Compound	Symmetry	System	Functional	Remark	Result
Mg3PtAl3Ge2	P-62m	(10-10) surface, 17.5 Å film	LDA	-	density of states within about 0.2 eV of the Fermi level 0.254 states/eV per atom
In<sub>3</sub>Se<sub>4</sub>	R-3m	titanium on the indium site (3-fold site), substitution level 1/12	rVV10	doubtful	substitution energy -1.1 eV
Ga<sub>6</sub>P<sub>2</sub>As<sub>3</sub>Sb	Pmm2	-	HSE06	-	computed widest gap near the Fermi level 1.155 eV; computed gap between filled and empty levels 1.155 eV
TlFrCl<sub>3</sub>	-	thin film exposing the (110) face, ~8 Å thick, outermost Cl replaced by Br	PBEsol	-	computed smallest direct gap 1.727 eV